Calculated properties

HSE06 hybrid DFT run on α-gallium nitride, (N_i + Al_Ga) complex, charge +1, spin 1, about Cs symmetry, nucleus: Ga with 4 N at 1.96 Å, 2.92 Å from the atom with the most spin (remark: the isotropic part lacks core polarization) finished: principal value of A(⁶⁹Ga) closest to zero = -7.28 MHz, ⁶⁹Ga principal hyperfine coupling constant (second largest in magnitude) = -9.06 MHz, largest-magnitude principal value of the ⁶⁹Ga hyperfine tensor = -9.18 MHz